Calculated properties

compound & symmetry & system & theory & remark & ΔE$_{sub}$ [eV] \\
\hline
MoPt2-type WPt$_2$ & - & substitutional silicon on the tungsten site, 1/9 substitution & r2SCAN meta-GGA & - & 0.58 \\
PtTa2Se6 & - & Sn substituting for Ta in a sheet, 1 in 6 & SevenNet-l3i5 (machine-learned potential) & - & 1.93 \\
ordered AgGaSe$_{1.5}$Te$_{0.5}$ & C2 & substitutional germanium on the gallium site, 1/8 substitution & DFT-LDA & doubtful: it includes the strain energy of another functional's geometry & 1.44 \\
Zr3Ti3Ge2P & P-62m & Nb substituting for Ti, 1 in 9 & r2SCAN meta-GGA & - & 0.50 \\
ordered In$_{0.75}$Ga$_{0.25}$P$_{0.25}$As$_{0.75}$ & P3m1 & substitutional tellurium on the arsenic site (next to 3 Ga and 1 In), 1/12 substitution & PET-OMat-S (machine-learned potential) & - & -0.04 \\
SC16 GaAs & - & substitutional silicon on the gallium site, 1/32 substitution & r2SCAN meta-GGA & doubtful & 1.03 \\
SrCuO2 & Cmcm & Zr substituting for Cu, 1 in 8 & PET-OMat-S (machine-learned potential) & - & -5.27 \\
cinnabar-phase CdTe & - & substitutional rhodium on the cadmium site, 1/12 substitution & r2SCAN+rVV10 & - & 1.60 \\
In$_2$Te$_3$ & Cm & substitutional selenium on the tellurium site (3-fold site), 1/21 substitution & HSE06 hybrid DFT & doubtful: it includes the strain energy of another functional's geometry & -0.28 \\
Ba$_2$AgZn$_3$In$_4$ & C222 & substitutional aluminum on the indium site (site 2 of 3), 1/12 substitution & HSE06 hybrid DFT & - & 0.40 \\
Hf3Zr2S8Te2 & P-3m1 & P substituting for S (site 1 of 4), 1 in 32 & r2SCAN meta-GGA & doubtful: it includes the strain energy of another functional's geometry & 1.87 \\
MgRhPdZn & F-43m & In substituting for Mg, 1 in 8 & r2SCAN+SOC & doubtful & 0.06 \\
Co$_2$HfSi$_2$ & I4/mmm & substitutional bismuth on the silicon site, 1/10 substitution & r2SCAN+SOC & doubtful: it includes the strain energy of another functional's geometry & 4.32 \\
cubic Laves phase NbCo$_2$ & - & substitutional chromium on the cobalt site, 1/16 substitution & r2SCAN meta-GGA & - & 0.07 \\
MoAl$_5$ & P6$_3$22 & substitutional titanium on the aluminum site (site 3 of 3), 1/30 substitution & SevenNet-l3i5 (machine-learned potential) & - & -1.05 \\
MgV$_2$O$_4$ & I4$_1$/amd & substitutional niobium on the magnesium site, 1/4 substitution & HSE06 hybrid DFT & not the ground state; doubtful: it includes the strain energy of another functional's geometry & 3.10 \\
orthorhombic CaSnO$_3$ & - & substitutional sodium on the calcium site, 1/8 substitution & DFT (PBEsol) & - & 5.16 \\
HfZrTiPdNi$_3$As$_4$ & P1 & substitutional silicon on the arsenic site (5-fold site), 1/12 substitution & r2SCAN meta-GGA & - & 0.57 \\
ordered Sn$_{1.5}$Si$_{2.5}$GeC$_3$ & P1 & substitutional boron on the carbon site (site 4 of 6), 1/12 substitution & HSE06 hybrid DFT & doubtful & -0.85 \\
GeSb$_2$Te$_4$ & R3m & substitutional cobalt on the germanium site, 1/4 substitution & optB88-vdW & doubtful: it includes the strain energy of another functional's geometry & 1.83 \\
ordered Sn$_{0.125}$Ge$_{0.25}$Si$_{0.625}$ & Amm2 & substitutional carbon on the tin site, 1/4 substitution & r2SCAN meta-GGA & - & 0.84 \\
LaNbSi$_3$ & P6$_3$/mmc & substitutional strontium on the lanthanum site, 1/6 substitution & PET-MAD-S 1.6 (machine-learned potential) & - & 1.27 \\
HgIn$_2$PbCl$_4$ & C2/m & substitutional cadmium on the indium site, 1/6 substitution & r2SCAN+SOC & - & 0.47 \\
In8N3P2As3 & Pm & Se substituting for P (site 2 of 2), 1 in 4 & DFT-LDA & doubtful: it includes the strain energy of another functional's geometry & -0.96 \\
CaYAuSeTe$_2$ & Cmcm & substitutional mercury on the gold site, 1/6 substitution & TM & doubtful: it includes the strain energy of another functional's geometry & 0.90 \\
Mg2ScWO6 & R3 & Sr substituting for Mg (site 2 of 2), 1 in 8 & r2SCAN meta-GGA & doubtful & 0.44 \\
Ba2Pd4ZnAs3 & P-4m2 & Pt substituting for Pd (site 2 of 3), 1 in 16 & r2SCAN meta-GGA & doubtful: the cells may differ in a second way, such as a distortion that only some of them made, so their differences needn't come from the stated change & 0.02 \\
A15 Nb$_3$Au & - & substitutional lutetium on the niobium site, 1/24 substitution & HSE06 hybrid DFT & - & -0.09 \\
tistarite (Ti$_2$O$_3$) & - & substitutional rhenium on the titanium site, 1/16 substitution & r2SCAN meta-GGA & - & 5.28 \\
CuZnRhO4 & Imma & Cd substituting for Zn, 1 in 4 & r2SCAN meta-GGA & - & 0.92 \\
Cu$_2$HgSnS$_4$ & I-42m & substitutional magnesium on the copper site, 1/8 substitution & r2SCAN meta-GGA & - & -1.50 \\
CaCu$_2$O$_3$ & Pmmn & substitutional niobium on the calcium site, 1/8 substitution & vdW-DF2 & doubtful: it includes the strain energy of another functional's geometry & -0.84 \\